| formula | case | theory | remark | result |
|---|---|---|---|---|
| a-Al2O3 functionalized with OH at 7.2 groups/nm² | surface O atom (bonded to H and Al, and to W of the adsorbate; 0.6 Å below the adsorbate-free surface's top heavy atom) beside reacted W(NtBu)2(NMe2)2 (turned into C12H31N4W (with H from the slab, on O)), surface coverage 0.45 nm⁻² | HSE06 ΔSCF on r2SCAN+rVV10 geometries | its lab check passed, but had no case like this; one small patch, and a learned potential made the glass; the surface is metastable, as it has a lower form; other products may be lower | oxygen 1s ionisation energy referred to the adsorbate-free surface's vacuum level after calibration against a single measured line 537.15 eV; O 1s CLS relative to the substrate component 1.15 eV |
| reaction Ti(N(CH3)2)2(NH)* → Ti(N(CH3)2)(NH)* + N(CH3)2* on N/Ti-terminated TiN(100) | - | harmonic transition-state theory on optB88-vdW//rev-vdW-DF2 | the same calculation in rev-vdW-DF2 missed its lab check on barriers | lg(k_fwd/s⁻¹) at 200 °C -6.3; lg(k_fwd/s⁻¹) at 300 °C -3.0; lg(k_fwd/s⁻¹) at 400 °C -0.6; 300 °C reverse rate constant per site at unit coverages, log10(k/s⁻¹) 6.9 |